Formula; Space group; Case; Functional; Remark; Result
InGeTe; R-3m; Al(In) center, 1 of 8 replaced; MACE-MPA-0+D3(BJ) (machine-learned potential); -; substitutional energy -0.19 eV
SrCa2Al; P4/mmm; -; vdW-DF3-opt2; -; "N(E) within ~0.2 eV of EF 0.956 states/eV per atom; mean Fermi velocity ⟨vF⟩ 3.664 10⁵ m/s"
MnNbO4; I-4m2; (100) surface, 3.9 Å film; GGA-PBEsol; -; "mean nearest-neighbour distance 1.853 Å; slab thickness between the outermost nuclei 3.043 Å; closest atom–atom distance 1.770 Å"
scandium iron germanide (ScFe6Ge4); R-3m; -; GGA-PBEsol; not the ground state; "polycrystalline transverse sound velocity 3.100 km s⁻¹; Debye temperature from elastic constants 442.4 K"